DFT results

C12H11Br2NO4 (space group P-1, triclinic)
functional: HSE06
calculated bandgap energy: 4.26 eV

Rh12Y2Sb7 (space group P-3, trigonal)
functional: r2SCAN
calculated bandgap energy: 0.00 eV

TeBrO3F5 (space group P21/c, monoclinic)
functional: r2SCAN+rVV10
calculated bandgap energy: 3.09 eV

SrO (space group P63/mmc, hexagonal)
functional: HSE06
calculated bandgap energy: 4.70 eV
experiment: SrO (Fm-3m): band gap = 5.77 eV

Ga6Pd7Sc4 (space group Im-3m, cubic)
functional: r2SCAN
calculated bandgap energy: 0.00 eV

CeO(SeO4) (space group C2/c)
functional: HSE06
calculated bandgap energy: 3.77 eV

Ca2YS3 (space group Immm)
functional: r2SCAN
calculated bandgap energy: 0.00 eV

BaPbCu2F8 (space group I422)
functional: HSE06
calculated bandgap energy: 4.82 eV